Computed values

MACE-MPA-0 (machine-learned potential) predicts that Ta2WN3 (space group R32, rhombohedral) has a K0 of 372 GPa.
PBE+rVV10L predicts that a (10-10)-oriented zirconium mononitride surface (space group P6_3/mmc, hexagonal) (film thickness 8.2 Å) has a WF of 4.05 eV. When ZrN (Fm-3m) is measured, the work function is 3.9 eV.
B3LYP gives Sn2MoWO10 (space group Pm, monoclinic) a calculated bandgap energy of 2.97 eV.
vdW-DF2 predicts that neutral v_Sn in gray tin (tin) (32-atom supercell) has an average DOS within approximately ±0.4 eV of the Fermi level of 0.428 states/eV per atom.
DFT (LDA) predicts that Sb_Si (next to 2 Ge, 3 Si and 5 W) in W3Ge2Si4 (space group C2/m, monoclinic) (site fraction 1/12) has an average DOS within approximately ±0.4 eV of the Fermi level of 0.213 states/eV per atom.
PBE+D3(BJ) predicts that an isolated sheet of calcium hydride bromide (space group P4/nmm, tetragonal) (2-layer) (remark: doubtful) has a distance between the outermost atomic planes of 13.08 Å and a mean spacing of neighbouring layers of 7.812 Å.
DFT (PBE) predicts that TiNiSi (space group P4/nmm, tetragonal) has an average DOS within approximately ±0.4 eV of the Fermi level of 0.640 states/eV per atom.
DFT (LDA) gives CrS2 (space group I-42d) an average DOS within approximately ±0.2 eV of the Fermi level of 0.437 states/eV per atom, a spin polarisation of the electronic states near the Fermi level of 98.59 % and a maximum local spin moment of 2.344 Bohr magnetons.
PBE+D3(BJ) gives an isolated sheet of antimony tribromide (space group R-3, rhombohedral) (4-layer) a calculated min. direct gap of 2.331 eV.
HSE06@PBE predicts that a (010)-oriented Cd3ZnSe2Te2 surface (space group Cm, monoclinic) (film thickness 4.4 Å) has a calculated min. direct gap of 2.716 eV.
DFT (PBEsol) predicts that a neutral Pb vacancy in Ru4Pb4O13 (space group I-4m2) (42-atom cell) has a mean radial shift ⟨Δr⟩ of the defect's first neighbours (negative if inward) of 0.036 Å and a greatest distance moved by any host atom of 0.206 Å.
DFT (r2SCAN) predicts that a (100)-oriented Hf2CSi surface (space group Imm2, orthorhombic) (film thickness 7.7 Å) has a WF of 3.81 eV.
WC gives FePtNi (space group P3m1) an average DOS within approximately ±0.4 eV of the Fermi level of 0.965 states/eV per atom, a spin polarisation of the electronic states near the Fermi level of -48.26 % and a maximum local spin moment of 2.784 Bohr magnetons.
rVV10 predicts that a sheet of GeSb2Se2Te2 (remark: doubtful) has an E_vac − E_CBM of 5.50 eV.
rev-vdW-DF2 gives an isolated sheet of GeBi2Se2Te2 (space group R3m, rhombohedral) (1-layer-thick film) a mean NN distance of 2.944 Å, a distance between the outermost atomic planes of 10.95 Å and a lattice constant a of 4.186 Å.
WC predicts that indium(III) antimonide (space group Cmcm, orthorhombic) has an average DOS within approximately ±0.4 eV of the Fermi level of 0.405 states/eV per atom.
DFT (PBEsol) gives a (110)-oriented CsCl-type cesium bromide surface (film thickness 12.0 Å) an ionisation energy of 5.23 eV. Experimentally, CsBr (Pm-3m) has an ionisation energy of 7.29 eV (photoelectric threshold).
DFT (LDA) gives a (101)-oriented Zr2Al surface (space group I4/mcm, tetragonal) (film thickness 12.7 Å) an average DOS within approximately ±0.2 eV of the Fermi level of 1.150 states/eV per atom.
WC predicts that a (110)-oriented BaGe5 surface (space group Imma, orthorhombic) (film thickness 4.2 Å) has a calculated bandgap energy of 0.00 eV.
r2SCAN+rVV10 gives S_P in BaCd2P2 (space group P-3m1, trigonal) (site fraction 1/12) a ΔE_sub of -0.46 eV.
DFT (PBE) predicts that a (11-20)-oriented HgSnCO surface (space group R3m, rhombohedral) (film thickness 7.2 Å) has an ionisation energy of 5.34 eV.
DFT (r2SCAN) gives WRh3 (space group P6_3/mmc, hexagonal) an average DOS within approximately ±0.2 eV of the Fermi level of 0.723 states/eV per atom.
DFT (LDA) gives a neutral Mo-on-Se antisite (next to 2 Mo and 1 Ti) in TiMo3S4Se4 (space group Pmm2) (24-atom cell) an average DOS within approximately ±0.4 eV of the Fermi level of 0.298 states/eV per atom.
DFT (r2SCAN) predicts that CdAg5In2 (space group I4/mmm, tetragonal) has a calculated bandgap energy of 0.00 eV.
LAK predicts that niobium indium carbide MAX phase (space group P6_3/mmc, hexagonal) has an average DOS within approximately ±0.4 eV of the Fermi level of 0.417 states/eV per atom.
AM05 predicts that a neutral S-on-Sb antisite in Tl3SbS3 (space group R3m) (28-atom cell) has a calculated largest gap near EF of 0.842 eV and a calculated electronic gap between occupied and empty levels of 0.000 eV. Measurements on undoped Tl3SbS3 (R3m) find a band gap of 1.48 eV (direct).
DFT (PBEsol) predicts that the (010) surface of In2SbAs (space group Cm) (6.7 Å film) has a mean NN distance of 2.679 Å, a vertical distance between the film's topmost and bottommost nuclei of 5.202 Å and a minimum interatomic distance of 2.614 Å.
PET-MAD-S 1.6 (machine-learned potential) gives stannite Cu2CdGeSe4 (space group I-42m) an atomic volume of 23.2 Å³/atom.
DFT (r2SCAN) predicts that a neutral Te interstitial in CsGdCdTe3 (space group Cmcm) (36-atom cell) has a maximum local spin moment of 7.021 Bohr magnetons.
DFT (LDA) predicts that La2Pd4AsP3 (space group Amm2) has an enthalpy of formation of -1.04 eV/atom.
r2SCAN+rVV10 predicts that Au substituting for Os in ThOs2Si2 (space group I4/mmm) (1 in 10) has an average DOS within approximately ±0.4 eV of the Fermi level of 0.387 states/eV per atom.
HSE06@PBE gives an isolated sheet of ordered InSe0.5S0.5 (space group P3m1, trigonal) (3-layer) a calculated min. direct gap of 1.589 eV.